crystal & symmetry & case & functional & effective mass of electrons [m_0] \\
\hline
Cs2SiCl2F4 & I4/mmm & +0.5% equibiaxial strain in (110) & PBEsol & 0.50 \\